ZrPtSi in F-43m; PET-MAD-S 1.6+D3(BJ) (machine-learned potential) (remark: without LO-TO splitting); top zone-centre optical mode: 280 cm⁻¹
SiGe in Cm; HSE06@PBE; calculated smallest valence-to-conduction band gap at the same k-point: 1.406 eV